{"formula": "gamma-TeO2", "sg": "No. 19", "case": "Y-for-Te substitution (YTe), sublattice concentration 1/8", "xc": "optB88-vdW", "remark": "doubtful: it includes the strain energy of another functional's geometry", "ΔE_sub [eV]": -6.43}
{"formula": "SnGe5SeTe5", "sg": "Pm", "case": "Ga substituting for Sn, 1 in 4", "xc": "GGA-PBEsol", "ΔE_sub [eV]": 0.18}
{"formula": "Pb4SnS3Se2", "sg": "No. 8", "case": "Cl-for-Se substitution (ClSe) (next to 6 Pb), sublattice concentration 1/6", "xc": "HSE", "ΔE_sub [eV]": -0.04}
{"formula": "ZrRuSb", "sg": "F-43m", "case": "Ge substituting for Sb, 1 in 8", "xc": "SG4", "ΔE_sub [eV]": 0.89}
{"formula": "Hf5Ge3", "sg": "No. 193", "case": "W-for-Hf substitution (WHf) (8-fold site), sublattice concentration 1/20", "xc": "GGA-PBEsol", "ΔE_sub [eV]": 0.99}
{"formula": "UCu2Ge2", "sg": "No. 139", "case": "Hf-for-U substitution (HfU), sublattice concentration 1/5", "xc": "PET-OMat-S (machine-learned potential)", "ΔE_sub [eV]": 0.05}
{"formula": "B2 FeSi", "case": "As-for-Si substitution (AsSi), sublattice concentration 1/16", "xc": "HSE", "ΔE_sub [eV]": 2.72}
{"formula": "Ba2WO5", "sg": "No. 62", "case": "Se-for-O substitution (SeO) (site 3 of 4), sublattice concentration 1/20", "xc": "rVV10", "remark": "doubtful: it includes the strain energy of another functional's geometry", "ΔE_sub [eV]": 4.42}
{"formula": "ScPd5Te", "sg": "No. 123", "case": "I-for-Te substitution (ITe), sublattice concentration 1/4", "xc": "DFT-LDA", "remark": "doubtful: it includes the strain energy of another functional's geometry", "ΔE_sub [eV]": 0.95}
{"formula": "MoCoNi2Si5", "sg": "I-4m2", "case": "Re substituting for Mo, 1 in 5", "xc": "rev-vdW-DF2", "remark": "doubtful: it includes the strain energy of another functional's geometry", "ΔE_sub [eV]": 0.70}
{"formula": "Ba2AgZn3In4", "sg": "No. 21", "case": "Cd-for-In substitution (CdIn) (site 2 of 3), sublattice concentration 1/12", "xc": "GGA-PBEsol", "ΔE_sub [eV]": 0.24}
{"formula": "ordered Mg0.5Zn0.5Ag", "sg": "No. 225", "case": "Ca-for-Mg substitution (CaMg), sublattice concentration 1/8", "xc": "HSE", "ΔE_sub [eV]": 0.30}
{"formula": "MgPbSnS3", "sg": "No. 156", "case": "Al-for-Sn substitution (AlSn), sublattice concentration 1/4", "xc": "TM", "remark": "doubtful: it includes the strain energy of another functional's geometry", "ΔE_sub [eV]": -0.03}
{"formula": "Y2PtSi3", "sg": "No. 191", "case": "Hf-for-Y substitution (HfY) (next to 12 Si), sublattice concentration 1/8", "xc": "SCAN", "remark": "doubtful: it includes the strain energy of another functional's geometry", "ΔE_sub [eV]": 1.63}
{"formula": "RaCdSbF", "sg": "No. 129", "case": "As-for-Sb substitution (AsSb), sublattice concentration 1/8", "xc": "PET-MAD-S 1.6 (machine-learned potential)", "ΔE_sub [eV]": -0.19}
{"formula": "tetragonal MoGe2", "case": "vanadium-for-Mo substitution, sublattice concentration 1/9", "xc": "GGA-PBEsol", "ΔE_sub [eV]": 0.04}